First-principles data

Compound	Symmetry	Theory	Remark	Enthalpy of formation [eV/atom]	observed
Ag6InSn	P4/mmm	PBE	-	-0.02	-
ZrTaTi2Ge2Si6	C2	PET-OMat-S (machine-learned potential)	-	-0.47	-
Cd5HgS3Te3	P3m1	PBEsol	-	-0.38	-
R-niobium(V) oxide	-	PBE	doubtful: it includes the strain energy of another functional's geometry	-2.70	Nb2O5 (phase not stated): formation enthalpy = -1940 kJ/mol, or -2.87 eV/atom (298 K)
CdPbTe2	P3m1	LDA	-	-0.15	-
HfPtTe4	P2/m	PET-MAD-S 1.6 (machine-learned potential)	doubtful: it includes the strain energy of another functional's geometry	-0.58	-
AgK5S3	P-62m	PET-MAD-S 1.6 (machine-learned potential)	-	-1.01	-
Pt2Re2Se7Te	Pm	LDA	doubtful: it includes the strain energy of another functional's geometry	-0.03	-